Computed values

- monoclinic HfO₂, Nb_Hf-Fᵢ, lowest-energy configuration for each charge state: r2SCAN (remark: the supercell may bias an open shell's anisotropy; not checked against measurements) min eig(P_ij), elastic dipole tensor, q = +1, E_F − E_VBM = 0 (positive for expansion) -8.1 eV, intermediate principal component of the defect elastic dipole in charge state +1, Fermi energy at the valence-band maximum, positive for a defect that expands the host -3.2 eV, largest principal elastic dipole component, q = +1, Fermi level referenced to and set at the VBM (positive sign for lattice dilation) 3.0 eV
- diamond cubic Si (space group Fd-3m), Sb on Si's site next to interstitial N, in its lowest form at each charge: r2SCAN min eig(P_ij), elastic dipole tensor, q = +1, E_F − E_VBM = 0 (positive for expansion) 0.7 eV, intermediate principal component of the defect elastic dipole in charge state +1, Fermi energy at the valence-band maximum, positive for a defect that expands the host 11.2 eV, largest principal elastic dipole component, q = +1, Fermi level referenced to and set at the VBM (positive sign for lattice dilation) 20.0 eV